First-principles data

We ran PET-OMat-S (machine-learned potential) on orthorhombic Ru7Co (space group No. 38) (uniaxial strain ∥ [001]: +1%) and found that its mean atomic volume is 13.5 Å^3/atom.